Q: What does r2SCAN meta-GGA give for In2Ga6P6SbAs [P1]?
A: The average nearest-neighbor distance around Sb (CN = 4) is 2.593 angstrom.

Q: What does PET-OMat-S+D3(BJ) (machine-learned potential) give for a neutral K vacancy in ordered KBr0.75Cl0.25 [Im-3m] (32-atom cell, from the pure elements)?
A: The defect formation energy is 3.5 eV.